triclinic Li2Fe2Si3O10 (space group P1, triclinic) was studied in r2SCAN+U, where its mass density equals 2.92 g/cc and its formation energy with respect to competing phases equals 64 meV atom⁻¹. hexagonal Ti3Rh2In3 (space group P-62m, hexagonal) was studied in r2SCAN, where its mass density equals 8.19 g/cc, its formation energy with respect to competing phases equals -5 meV atom⁻¹, its cohesive energy per atom equals 4.57 eV/atom and its Fermi-level density of states equals 0.40 per eV per atom. hexagonal HfMoP (space group P-62m, hexagonal) was studied in r2SCAN+rVV10, where its K0 equals 220 GPa. the cubic V3Co20B6 (110) surface (space group Fm-3m, cubic) was studied in r2SCAN, where its E_surf equals 2.82 J/m2. Within r2SCAN, the orthorhombic Ca2In (112) surface (space group Pnma, orthorhombic) is found to have a vacuum work function of 3.05 eV. Within r2SCAN, Ag3P11 (space group Cm) is found to have a mass density of 3.84 g/cc, a formation energy with respect to competing phases of -6 meV atom⁻¹ and a cohesive energy per atom of 3.33 eV/atom. Measurements on it find a density of 3.88 g/cm³ (monoclinic, X-ray density, X-ray diffraction). Within HSE06, antiperovskite Ca3BiN (space group Pm-3m, cubic) is found to have a calculated direct band gap of 1.05 eV. the orthorhombic LaPtSi2 (101) surface (space group Cmcm, orthorhombic) was studied in r2SCAN, where its vacuum work function equals 3.94 eV. The (0001) surface of MgNi4O8 (space group R-3m) was studied in r2SCAN+U, where its E_surf equals 1.10 J/m2. Within rev-vdW-DF2, rhombohedral Sb8Se3 (space group R-3m, rhombohedral) is found to have an atomic volume of 29.4 Å³/atom. Within r2SCAN, the monoclinic PdAs2 (100) surface (space group C2/c, monoclinic) is found to have an E_surf of 0.84 J/m2. Within r2SCAN, tetragonal ErCoB (space group P4/nmm, tetragonal) is found to have a formation energy from the elements of -0.49 eV/atom. Within r2SCAN+rVV10, SiPN3 (space group P21) is found to have a mass density of 3.02 g/cc, a formation energy with respect to competing phases of 7 meV atom⁻¹ and a cohesive energy per atom of 5.42 eV/atom. triclinic Ca3Mg2Fe(CO3)6 (space group P-1, triclinic) was studied in r2SCAN, where its formation energy from the elements equals -2.20 eV/atom. Within r2SCAN, cubic Bi12GeO20 (space group I23, cubic) is found to have a mass density of 9.10 g/cc and a cohesive energy per atom of 4.03 eV/atom. In experiments on it, the density is 9230 kg/m³ (cubic, single crystal). Within r2SCAN, tetragonal MnGe2 (space group I4/mcm, tetragonal) is found to have an elastic shear modulus of 67 GPa and an E of 160 GPa. monoclinic K2Sn2S5 (space group C2/c, monoclinic) was studied in r2SCAN+rVV10, where its mass density equals 3.36 g/cc, its formation energy with respect to competing phases equals -25 meV atom⁻¹ and its cohesive energy per atom equals 3.62 eV/atom. When K2Sn2S5 (C2/c) is measured, the density is 3.35 g/cm³ (monoclinic, calculated from the measured cell, X-ray). Nb6Fe7 mu phase was studied in r2SCAN, where its total magnetic moment per atom equals 0.00 μB per atom. the V-phase Ti4Ni4Si7 (110) surface (non-spin-polarized) was studied in r2SCAN, where its E_surf equals 2.07 J/m2. monoclinic SrZrGeO5 (space group C2/c, monoclinic) was studied in HSE06, where its calculated band gap equals 5.52 eV. the rhombohedral Mg2RhCu3 (02-21) surface (space group R-3m, rhombohedral) was studied in r2SCAN, where its vacuum work function equals 4.07 eV. tetragonal Cs4SiS4 (space group P4_2/nmc, tetragonal) was studied in r2SCAN, where its elastic shear modulus equals 6 GPa and its E equals 17 GPa. ZrNiIr (space group P63/mmc) was studied in the RPA on formation and cohesion (on r2SCAN's orbitals) (remark: from hcp Zr), where its energy of formation from the elements within the RPA equals -0.706 eV/atom. Y3AlO6 (space group Cmc21) was studied in derived from r2SCAN and from diffusion Monte Carlo on cohesion (with LDA's fixed nodes), where its cohesive energy per unit volume from diffusion Monte Carlo equals 0.546 eV/Å³.